Q: What does ωB97M-V//r2SCAN+rVV10 give for bis(cyclopentadienyl)dihydridomolybdenum adsorbed on a full inhibitor layer of bis(dimethylamino)dimethylsilane (bound by SiMe2(NMe2)2 + H* → SiC4H12N* + C2H7N; 2.1 per nm²) on amorphous SiO2 with 4.1 OH/nm² (1.45 nm² cell) (remark: not checked against measurements; one patch of a glass that a learned potential made; the slab has a lower form)?
A: The ΔE_ads for the molecularly adsorbed state (negative = stable) is -0.90 eV.